Computed values

half-Heusler HfIrSb in F-43m by r2SCAN+rVV10 -> shear modulus 80 GPa, Young's modulus 208 GPa